DFT results

MgAl3SiN5 in P21, temperature: 300; Boltzmann equation in r2SCAN+rVV10; direction-averaged lattice contribution to the thermal conductivity at room temperature from Boltzmann transport theory at the r2SCAN level 107.67 W/m-K; κ_lat along the lowest-conductivity axis (T = 300 K, r2SCAN+rVV10) 100.60 W/m-K; max-to-min anisotropy ratio of the phonon thermal conductivity at room temperature from r²SCAN BTE calculations 1.17; average frequency-normalised phonon linewidth at room temperature (Boltzmann transport, r2SCAN) 0.26 %; coherence fraction κ_C/(κ_P + κ_C) at room temperature from r2SCAN BTE calculations 0.74 %
BaW6O12 in R-3, temperature: 300, grain: 50; Boltzmann equation in r2SCAN; direction-averaged lattice contribution to the thermal conductivity at room temperature from Boltzmann transport theory at the r2SCAN level 4.34 W/m-K; worst-direction phonon thermal conductivity k_ph at room temperature (Boltzmann transport, r2SCAN) 3.76 W/m-K; max-to-min anisotropy ratio of the phonon thermal conductivity at room temperature from r²SCAN BTE calculations 1.46; average frequency-normalised phonon linewidth at room temperature (Boltzmann transport, r2SCAN) 1.27 %; coherence fraction κ_C/(κ_P + κ_C) at room temperature from r2SCAN BTE calculations 4.13 %; r²SCAN κ_l,avg at room temperature and grain size d = 50 nm 2.2 W/m-K
sillimanite (Al2SiO5) in Pnma, temperature: 300; Boltzmann equation in r2SCAN; direction-averaged lattice contribution to the thermal conductivity at room temperature from Boltzmann transport theory at the r2SCAN level 18.79 W/m-K; worst-direction phonon thermal conductivity k_ph at room temperature (Boltzmann transport, r2SCAN) 13.27 W/m-K; max-to-min anisotropy ratio of the phonon thermal conductivity at room temperature from r²SCAN BTE calculations 2.18; average frequency-normalised phonon linewidth at room temperature (Boltzmann transport, r2SCAN) 0.85 %; coherence fraction κ_C/(κ_P + κ_C) at room temperature from r2SCAN BTE calculations 4.07 % [experiment: thermal conductivity = 9.08 W/(m K) (sillimanite, 298 K, natural)]
MgCd2As2 in I41/acd, temperature: 300; Boltzmann equation in r2SCAN+rVV10; direction-averaged lattice contribution to the thermal conductivity at room temperature from Boltzmann transport theory at the r2SCAN level 0.83 W/m-K; worst-direction phonon thermal conductivity k_ph at room temperature (Boltzmann transport, r2SCAN) 0.82 W/m-K; max-to-min anisotropy ratio of the phonon thermal conductivity at room temperature from r²SCAN BTE calculations 1.02; mean phonon Γ/ω (r2SCAN+vdW, 300 K) 5.9 %; relative coherence contribution to the lattice thermal conductivity at room temperature (dispersion-corrected r2SCAN) 31 %
VO in Pbcm, temperature: 300, grain: 20; Boltzmann equation in r2SCAN (remark: without scattering by spins); direction-averaged lattice contribution to the thermal conductivity at room temperature from Boltzmann transport theory at the r2SCAN level 38.69 W/m-K; worst-direction phonon thermal conductivity k_ph at room temperature (Boltzmann transport, r2SCAN) 33.16 W/m-K; max-to-min anisotropy ratio of the phonon thermal conductivity at room temperature from r²SCAN BTE calculations 1.47; r²SCAN κ_l,avg at room temperature and grain size d = 20 nm 9.8 W/m-K
cubic GaP, temperature: 300, grain: 20; Boltzmann equation in r2SCAN; direction-averaged lattice contribution to the thermal conductivity at room temperature from Boltzmann transport theory at the r2SCAN level 102.25 W/m-K; worst-direction phonon thermal conductivity k_ph at room temperature (Boltzmann transport, r2SCAN) 102.25 W/m-K; max-to-min anisotropy ratio of the phonon thermal conductivity at room temperature from r²SCAN BTE calculations 1.00; average frequency-normalised phonon linewidth at room temperature (Boltzmann transport, r2SCAN) 0.59 %; coherence fraction κ_C/(κ_P + κ_C) at room temperature from r2SCAN BTE calculations 0.40 %; r²SCAN κ_l,avg at room temperature and grain size d = 20 nm 8.1 W/m-K [experiment: thermal conductivity = 75.2 W/(m K) (cubic, 298 K)]
BeSi4O9 in Cccm, temperature: 300; Boltzmann equation in r2SCAN; direction-averaged lattice contribution to the thermal conductivity at room temperature from Boltzmann transport theory at the r2SCAN level 6.65 W/m-K; r2SCAN phonon thermal conductivity κ_ph in the direction of poorest heat conduction at room temperature 5.59 W/m-K; maximum-to-minimum directional phonon thermal conductivity ratio at room temperature from the r²SCAN functional 1.4; average frequency-normalised phonon broadening at room temperature at the r2SCAN level 1.7 %; coherence fraction κ_C/(κ_P + κ_C) at room temperature from r2SCAN BTE calculations 13.83 %
Mg2AlSbN4 in I-4, temperature: 300; Boltzmann equation in r2SCAN+rVV10; direction-averaged lattice contribution to the thermal conductivity at room temperature from Boltzmann transport theory at the r2SCAN level 54.15 W/m-K; κ_lat along the lowest-conductivity axis (T = 300 K, r2SCAN+rVV10) 53.5 W/m-K; max-to-min anisotropy ratio of the phonon thermal conductivity at room temperature from r²SCAN BTE calculations 1.03; average frequency-normalised phonon linewidth at room temperature (Boltzmann transport, r2SCAN) 0.34 %; coherence fraction κ_C/(κ_P + κ_C) at room temperature from r2SCAN BTE calculations 0.17 %
Ca2LuO2N in I4/mmm, temperature: 300, grain: 20; Boltzmann equation in r2SCAN; direction-averaged lattice contribution to the thermal conductivity at room temperature from Boltzmann transport theory at the r2SCAN level 12.53 W/m-K; worst-direction phonon thermal conductivity k_ph at room temperature (Boltzmann transport, r2SCAN) 8.19 W/m-K; max-to-min anisotropy ratio of the phonon thermal conductivity at room temperature from r²SCAN BTE calculations 1.79; average frequency-normalised phonon linewidth at room temperature (Boltzmann transport, r2SCAN) 1.70 %; coherence fraction κ_C/(κ_P + κ_C) at room temperature from r2SCAN BTE calculations 2.00 %; r²SCAN κ_l,avg at room temperature and grain size d = 20 nm 4.6 W/m-K
Sr2PtAs2 in Cmc21, temperature: 300; Boltzmann equation in r2SCAN+rVV10; direction-averaged lattice contribution to the thermal conductivity at room temperature from Boltzmann transport theory at the r2SCAN level 3.00 W/m-K; worst-direction phonon thermal conductivity k_ph at room temperature (Boltzmann transport, r2SCAN) 1.78 W/m-K; max-to-min anisotropy ratio of the phonon thermal conductivity at room temperature from r²SCAN BTE calculations 2.78; average frequency-normalised phonon linewidth at room temperature (Boltzmann transport, r2SCAN) 1.48 %; coherence fraction κ_C/(κ_P + κ_C) at room temperature from r2SCAN BTE calculations 3.46 %
Cd4SeS3 in P-43m, temperature: 300, grain: 50; Boltzmann equation in r2SCAN; direction-averaged lattice contribution to the thermal conductivity at room temperature from Boltzmann transport theory at the r2SCAN level 8.83 W/m-K; worst-direction phonon thermal conductivity k_ph at room temperature (Boltzmann transport, r2SCAN) 8.83 W/m-K; max-to-min anisotropy ratio of the phonon thermal conductivity at room temperature from r²SCAN BTE calculations 1.00; average frequency-normalised phonon linewidth at room temperature (Boltzmann transport, r2SCAN) 1.67 %; coherence fraction κ_C/(κ_P + κ_C) at room temperature from r2SCAN BTE calculations 1.96 %; r²SCAN κ_l,avg at room temperature and grain size d = 50 nm 2.8 W/m-K
CuSbTeSe in Pnma, temperature: 300; Boltzmann equation in r2SCAN+rVV10; direction-averaged lattice contribution to the thermal conductivity at room temperature from Boltzmann transport theory at the r2SCAN level 1.79 W/m-K; worst-direction phonon thermal conductivity k_ph at room temperature (Boltzmann transport, r2SCAN) 1.00 W/m-K; max-to-min anisotropy ratio of the phonon thermal conductivity at room temperature from r²SCAN BTE calculations 2.40; average frequency-normalised phonon linewidth at room temperature (Boltzmann transport, r2SCAN) 3.84 %; coherence fraction κ_C/(κ_P + κ_C) at room temperature from r2SCAN BTE calculations 5.81 %
Mg2Ga2O5 in C2/m, temperature: 300; Boltzmann equation in r2SCAN; direction-averaged lattice contribution to the thermal conductivity at room temperature from Boltzmann transport theory at the r2SCAN level 14.89 W/m-K; average frequency-normalised phonon linewidth at room temperature (Boltzmann transport, r2SCAN) 1.19 %; coherence fraction κ_C/(κ_P + κ_C) at room temperature from r2SCAN BTE calculations 3.67 %
Nd2NiPdO5 in P2/m, temperature: 300; Boltzmann equation in r2SCAN; direction-averaged lattice contribution to the thermal conductivity at room temperature from Boltzmann transport theory at the r2SCAN level 7.55 W/m-K; r2SCAN phonon thermal conductivity κ_ph in the direction of poorest heat conduction at room temperature 6.80 W/m-K; max-to-min anisotropy ratio of the phonon thermal conductivity at room temperature from r²SCAN BTE calculations 1.31; average frequency-normalised phonon linewidth at room temperature (Boltzmann transport, r2SCAN) 1.13 %; coherence fraction κ_C/(κ_P + κ_C) at room temperature from r2SCAN BTE calculations 4.36 %
Sc2O3 in R-3c, temperature: 300, grain: 20; Boltzmann equation in r2SCAN; direction-averaged lattice contribution to the thermal conductivity at room temperature from Boltzmann transport theory at the r2SCAN level 15.79 W/m-K; worst-direction phonon thermal conductivity k_ph at room temperature (Boltzmann transport, r2SCAN) 15.72 W/m-K; max-to-min anisotropy ratio of the phonon thermal conductivity at room temperature from r²SCAN BTE calculations 1.01; average frequency-normalised phonon linewidth at room temperature (Boltzmann transport, r2SCAN) 1.38 %; coherence fraction κ_C/(κ_P + κ_C) at room temperature from r2SCAN BTE calculations 2.99 %; r²SCAN κ_l,avg at room temperature and grain size d = 20 nm 5.9 W/m-K [experiment: Sc2O3 (bixbyite, Ia-3): thermal conductivity = 17 W/(m K) (298 K)]
2H-MoS2 in P63/mmc, temperature: 300; Boltzmann equation in r2SCAN+rVV10; direction-averaged lattice contribution to the thermal conductivity at room temperature from Boltzmann transport theory at the r2SCAN level 67.33 W/m-K; worst-direction phonon thermal conductivity k_ph at room temperature (Boltzmann transport, r2SCAN) 4.31 W/m-K; max-to-min anisotropy ratio of the phonon thermal conductivity at room temperature from r²SCAN BTE calculations 22.94; average frequency-normalised phonon linewidth at room temperature (Boltzmann transport, r2SCAN) 0.19 %; coherence fraction κ_C/(κ_P + κ_C) at room temperature from r2SCAN BTE calculations 0.05 % [experiment: thermal conductivity = 52 W/(m K) (298 K, few-layer)]
ZrTeSe2 in P21/m, temperature: 300; Boltzmann equation in r2SCAN+rVV10 (remark: without scattering by electrons); direction-averaged lattice contribution to the thermal conductivity at room temperature from Boltzmann transport theory at the r2SCAN level 4.30 W/m-K; worst-direction phonon thermal conductivity k_ph at room temperature (Boltzmann transport, r2SCAN) 1.07 W/m-K; max-to-min anisotropy ratio of the phonon thermal conductivity at room temperature from r²SCAN BTE calculations 6.82
MgBeGeO4 in Pnma, temperature: 300; Boltzmann equation in r2SCAN; direction-averaged lattice contribution to the thermal conductivity at room temperature from Boltzmann transport theory at the r2SCAN level 16.72 W/m-K; r2SCAN phonon thermal conductivity κ_ph in the direction of poorest heat conduction at room temperature 10.6 W/m-K; max-to-min anisotropy ratio of the phonon thermal conductivity at room temperature from r²SCAN BTE calculations 1.91; average frequency-normalised phonon linewidth at room temperature (Boltzmann transport, r2SCAN) 1.08 %; coherence fraction κ_C/(κ_P + κ_C) at room temperature from r2SCAN BTE calculations 2.79 %
GaSbO4 in P21/c, temperature: 300; Boltzmann equation in r2SCAN; direction-averaged lattice contribution to the thermal conductivity at room temperature from Boltzmann transport theory at the r2SCAN level 19.95 W/m-K; worst-direction phonon thermal conductivity k_ph at room temperature (Boltzmann transport, r2SCAN) 16.66 W/m-K; max-to-min anisotropy ratio of the phonon thermal conductivity at room temperature from r²SCAN BTE calculations 1.56; average frequency-normalised phonon linewidth at room temperature (Boltzmann transport, r2SCAN) 1.10 %; coherence fraction κ_C/(κ_P + κ_C) at room temperature from r2SCAN BTE calculations 1.77 %
Ca2MoRe2O12 in C2/c, temperature: 300; Boltzmann equation in r2SCAN; direction-averaged lattice contribution to the thermal conductivity at room temperature from Boltzmann transport theory at the r2SCAN level 1.26 W/m-K; worst-direction phonon thermal conductivity k_ph at room temperature (Boltzmann transport, r2SCAN) 1.14 W/m-K; max-to-min anisotropy ratio of the phonon thermal conductivity at room temperature from r²SCAN BTE calculations 1.21; average frequency-normalised phonon broadening at room temperature at the r2SCAN level 3.6 %; coherence fraction κ_C/(κ_P + κ_C) at room temperature from r2SCAN BTE calculations 30.24 %
CsGaSi7Te12 in P1, temperature: 300; Boltzmann equation in r2SCAN; direction-averaged lattice contribution to the thermal conductivity at room temperature from Boltzmann transport theory at the r2SCAN level 0.14 W/m-K; worst-direction phonon thermal conductivity k_ph at room temperature (Boltzmann transport, r2SCAN) 0.13 W/m-K; max-to-min anisotropy ratio of the phonon thermal conductivity at room temperature from r²SCAN BTE calculations 1.18; average frequency-normalised phonon linewidth at room temperature (Boltzmann transport, r2SCAN) 7.89 %; coherence fraction κ_C/(κ_P + κ_C) at room temperature from r2SCAN BTE calculations 62.91 %
Be2AuAlO4 in P-3m1, temperature: 300; Boltzmann equation in r2SCAN; direction-averaged lattice contribution to the thermal conductivity at room temperature from Boltzmann transport theory at the r2SCAN level 54.31 W/m-K; worst-direction phonon thermal conductivity k_ph at room temperature (Boltzmann transport, r2SCAN) 19.25 W/m-K; max-to-min anisotropy ratio of the phonon thermal conductivity at room temperature from r²SCAN BTE calculations 3.73; average frequency-normalised phonon linewidth at room temperature (Boltzmann transport, r2SCAN) 0.61 %; coherence fraction κ_C/(κ_P + κ_C) at room temperature from r2SCAN BTE calculations 0.61 %
Zn2BiSb3 in P41, temperature: 300; Boltzmann equation in r2SCAN; direction-averaged lattice contribution to the thermal conductivity at room temperature from Boltzmann transport theory at the r2SCAN level 4.36 W/m-K; worst-direction phonon thermal conductivity k_ph at room temperature (Boltzmann transport, r2SCAN) 3.59 W/m-K; max-to-min anisotropy ratio of the phonon thermal conductivity at room temperature from r²SCAN BTE calculations 1.32; average frequency-normalised phonon linewidth at room temperature (Boltzmann transport, r2SCAN) 1.13 %; coherence fraction κ_C/(κ_P + κ_C) at room temperature from r2SCAN BTE calculations 1.61 %
CsVW2N6 in I41/a, temperature: 300; Boltzmann equation in r2SCAN; direction-averaged lattice contribution to the thermal conductivity at room temperature from Boltzmann transport theory at the r2SCAN level 0.68 W/m-K; worst-direction phonon thermal conductivity k_ph at room temperature (Boltzmann transport, r2SCAN) 0.63 W/m-K; max-to-min anisotropy ratio of the phonon thermal conductivity at room temperature from r²SCAN BTE calculations 1.27; average frequency-normalised phonon broadening at room temperature at the r2SCAN level 6.9 %; wave-like tunneling fraction of the lattice thermal conductivity at room temperature calculated with r2SCAN 76 %
InSiAsO6 in P-31c, temperature: 300; Boltzmann equation in r2SCAN; direction-averaged lattice contribution to the thermal conductivity at room temperature from Boltzmann transport theory at the r2SCAN level 20.24 W/m-K; r2SCAN phonon thermal conductivity κ_ph in the direction of poorest heat conduction at room temperature 17.0 W/m-K; max-to-min anisotropy ratio of the phonon thermal conductivity at room temperature from r²SCAN BTE calculations 1.29; average frequency-normalised phonon linewidth at room temperature (Boltzmann transport, r2SCAN) 0.73 %; coherence fraction κ_C/(κ_P + κ_C) at room temperature from r2SCAN BTE calculations 1.90 %
Mg4Cd2SeS5 in P3m1, temperature: 300; Boltzmann equation in r2SCAN; direction-averaged lattice contribution to the thermal conductivity at room temperature from Boltzmann transport theory at the r2SCAN level 8.99 W/m-K; r2SCAN phonon thermal conductivity κ_ph in the direction of poorest heat conduction at room temperature 3.01 W/m-K; maximum-to-minimum directional phonon thermal conductivity ratio at room temperature from the r²SCAN functional 4; average frequency-normalised phonon broadening at room temperature at the r2SCAN level 1.2 %; coherence fraction κ_C/(κ_P + κ_C) at room temperature from r2SCAN BTE calculations 1.65 %
CaPtSn2O6 in Cmmm, temperature: 300; Boltzmann equation in r2SCAN (remark: without scattering by electrons); direction-averaged lattice contribution to the thermal conductivity at room temperature from Boltzmann transport theory at the r2SCAN level 18.92 W/m-K; worst-direction phonon thermal conductivity k_ph at room temperature (Boltzmann transport, r2SCAN) 15.94 W/m-K; max-to-min anisotropy ratio of the phonon thermal conductivity at room temperature from r²SCAN BTE calculations 1.29
TlBiS4 in Pcca, temperature: 300; Boltzmann equation in r2SCAN+rVV10; direction-averaged lattice contribution to the thermal conductivity at room temperature from Boltzmann transport theory at the r2SCAN level 0.76 W/m-K; worst-direction phonon thermal conductivity k_ph at room temperature (Boltzmann transport, r2SCAN) 0.52 W/m-K; max-to-min anisotropy ratio of the phonon thermal conductivity at room temperature from r²SCAN BTE calculations 1.85; average frequency-normalised phonon linewidth at room temperature (Boltzmann transport, r2SCAN) 5.80 %; coherence fraction κ_C/(κ_P + κ_C) at room temperature from r2SCAN BTE calculations 25.00 %
GaSiSe in R-3m, temperature: 300; Boltzmann equation in r2SCAN+rVV10; direction-averaged lattice contribution to the thermal conductivity at room temperature from Boltzmann transport theory at the r2SCAN level 24.47 W/m-K; worst-direction phonon thermal conductivity k_ph at room temperature (Boltzmann transport, r2SCAN) 2.38 W/m-K; ratio of the largest to the smallest principal lattice thermal conductivity at room temperature in r2SCAN with van der Waals interactions 14.9; mean phonon Γ/ω (r2SCAN+vdW, 300 K) 0.6 %; coherence fraction κ_C/(κ_P + κ_C) at room temperature from r2SCAN BTE calculations 0.17 %
Sn3Ta4O13 in R3, temperature: 300; Boltzmann equation in r2SCAN; direction-averaged lattice contribution to the thermal conductivity at room temperature from Boltzmann transport theory at the r2SCAN level 1.33 W/m-K; worst-direction phonon thermal conductivity k_ph at room temperature (Boltzmann transport, r2SCAN) 1.09 W/m-K; max-to-min anisotropy ratio of the phonon thermal conductivity at room temperature from r²SCAN BTE calculations 1.33; average frequency-normalised phonon broadening at room temperature at the r2SCAN level 4.6 %; coherence fraction κ_C/(κ_P + κ_C) at room temperature from r2SCAN BTE calculations 36.87 %
α-GeTe in R3m, temperature: 300; Boltzmann equation in r2SCAN+rVV10; direction-averaged lattice contribution to the thermal conductivity at room temperature from Boltzmann transport theory at the r2SCAN level 3.96 W/m-K; worst-direction phonon thermal conductivity k_ph at room temperature (Boltzmann transport, r2SCAN) 2.73 W/m-K; max-to-min anisotropy ratio of the phonon thermal conductivity at room temperature from r²SCAN BTE calculations 1.68; average frequency-normalised phonon linewidth at room temperature (Boltzmann transport, r2SCAN) 1.59 %; coherence fraction κ_C/(κ_P + κ_C) at room temperature from r2SCAN BTE calculations 1.70 % [experiment: thermal conductivity = 7 W/(m K) (300 K)]
TaBO4 in I41/amd, temperature: 300, grain: 1000; Boltzmann equation in r2SCAN; direction-averaged lattice contribution to the thermal conductivity at room temperature from Boltzmann transport theory at the r2SCAN level 46.10 W/m-K; worst-direction phonon thermal conductivity k_ph at room temperature (Boltzmann transport, r2SCAN) 43.13 W/m-K; max-to-min anisotropy ratio of the phonon thermal conductivity at room temperature from r²SCAN BTE calculations 1.21; average frequency-normalised phonon linewidth at room temperature (Boltzmann transport, r2SCAN) 0.65 %; coherence fraction κ_C/(κ_P + κ_C) at room temperature from r2SCAN BTE calculations 0.98 %; average lattice thermal conductivity at room temperature for a grain size of 1000 nm (BTE, r2SCAN) 35.23 W/m-K